TaIrSn (space group F-43m), temperature: 300; r2SCAN+rVV10; c-axis lattice thermal conductivity at room temperature from the Boltzmann transport equation with r2SCAN 22.89 W/mK
tetragonal Ti5Sn2H8 (space group #123); DFT (PBEsol); E_f -0.52 eV per atom
half-Heusler HfCoBi; r2SCAN+rVV10; magnetization M 0.00 Bohr magnetons per atom
cubic K2BiNbO6(100) surface (space group #225); r2SCAN meta-GGA (remark: may be polar); surface energy per unit area 0.84 J m⁻²
Ti3Mo4C7 (space group R3m); r2SCAN meta-GGA; mass density 7.14 g cm⁻³; formation energy with respect to competing phases 16 meV per atom; cohesion energy 6.97 eV per atom; DOS at the Fermi level 0.13 per eV per atom
monoclinic NbTeS4 (space group #14); vdW-DF3-opt2; magnetization M 0.00 Bohr magnetons per atom
Sr3LaSi8 (space group P-4m2); r2SCAN meta-GGA; incompressibility 64 GPa
monoclinic Cu2NiV2O8 (space group #14); r2SCAN meta-GGA; shear modulus 58 GPa; elastic modulus (E) 150 GPa
Ga4OSe4 (space group Cm); r2SCAN meta-GGA; magnetization M 0.00 Bohr magnetons per atom
orthorhombic TiNb2Ga (space group #40); r2SCAN meta-GGA; E_f -0.28 eV per atom
orthorhombic LaGaGeO5 (space group #55); a photodiode's simulation (drift-diffusion, with HSE06's gap and AMSET on r2SCAN's bands); photodiode 3 dB bandwidth 16.84 GHz; efficiency-bandwidth product 16.84 GHz; saturation current density J_sat 2565.9 A/cm²; QE at 193 nm 100 %
rhombohedral SnGeTe2 (space group #160), temperature: 300, bands: hse06, carriers: holes, doping: 19; r2SCAN's bands fitted to HSE06's (with spin-orbit coupling); band gap used in the calculation (HSE06 with spin-orbit coupling) 0.40 eV
hexagonal Hf5Si3B (space group #193); r2SCAN meta-GGA; mass density 10.91 g cm⁻³; formation energy with respect to competing phases 68 meV per atom; cohesion energy 6.59 eV per atom; DOS at the Fermi level 0.57 per eV per atom
cubic ZnBe3Se4 (space group #215); r2SCAN meta-GGA; phonon thermal conductivity κph in the direction where it is highest, from the Boltzmann equation with r2SCAN at room temperature 28.71 W/mK
α-germanium telluride (space group #160), temperature: 300, bands: hse06, carriers: holes, doping: 19; strained cells' stresses (r2SCAN+rVV10); longitudinal modulus M passed to AMSET 75 GPa
hexagonal MnBe2 (space group #194); r2SCAN meta-GGA; magnetization M 0.00 Bohr magnetons per atom
cinnabar (mercury sulfide), temperature: 300; derived from AMSET without the carriers' screening of phonons (r2SCAN's bands fitted to HSE06's, with spin-orbit coupling), and from the phonons' Boltzmann equation (r2SCAN+rVV10); n-type zT_max at 600 K with κ_lat extrapolated from 300 K 0.39
TaB12 (space group Fm-3m); r2SCAN meta-GGA; E_f 0.00 eV per atom
cubic Pt3SnS(100) surface (space group #221); r2SCAN meta-GGA (remark: perhaps lowered by a distortion); surface energy per unit area 0.21 J m⁻²
trigonal Pb2Te7O16 (space group #143); HSE06 hybrid DFT; calculated minimum direct energy gap 4.47 eV; mass density 5.09 g cm⁻³
monoclinic Mn2Fe3Al3 (space group #12); r2SCAN meta-GGA; E_f -0.20 eV per atom
tetragonal CsAl3GeSb2 (space group #131); HSE06 hybrid DFT; calculated SOC-corrected band gap 0.32 eV; formation energy with respect to competing phases 31 meV per atom
rhombohedral CdZnS2 (space group #160), temperature: 300; Boltzmann equation in PET-MAD, on a structure that the potential relaxed and DFT didn't; relative coherence contribution to the lattice thermal conductivity at room temperature (BTE, machine-learned potential) 2.15 %; proportion of heat-carrying phonon scattering due to 4-phonon interactions at room temperature (Peierls-Boltzmann equation, machine-learning force field) 23.8 %; thermal-conductivity-weighted median phonon mean free path at room temperature from the BTE with a machine-learning interatomic potential 63.9 nm; phonon thermal conductivity along a at room temperature from the BTE with MLIP force constants 6.85 W/mK; κL along b at room temperature (BTE, MLIP) 6.85 W/mK; lattice thermal conductivity along [001] at room temperature obtained by solving the BTE with MLIP force constants 4.28 W/mK
orthorhombic Ag2HgTiS4(120) surface (space group #31); r2SCAN+rVV10; surface energy per unit area 0.34 J m⁻²
CaTaNbO4 (space group Pma2); r2SCAN meta-GGA; calculated E_gap 1.49 eV
monoclinic MnHg2In4Pb2 (space group #10); r2SCAN meta-GGA; E_f 0.01 eV per atom
monoclinic LuAu3O6 (space group #12), temperature: 900, bands: hse06, carriers: electrons, doping: 19; strained cells' stresses (r2SCAN); longitudinal modulus M passed to AMSET 157 GPa
rhombohedral Sc3Mg7N2 (space group #166); r2SCAN meta-GGA; room-temperature resistivity 13.7 micro-ohm cm
tetragonal FeNi2(113) surface (space group #123); r2SCAN meta-GGA; surface energy per unit area 2.31 J m⁻²
rhombohedral SrSn2P2 (space group #166); HSE06 hybrid DFT; calculated E_gap 0.12 eV
hexagonal ScInS2 (space group #194); HSE06, with r2SCAN's spin-orbit correction; calculated photodiode Eg 0.91 eV
ScGaNb2O8 (space group P2), (010) surface; r2SCAN meta-GGA; surface energy per unit area 0.89 J m⁻²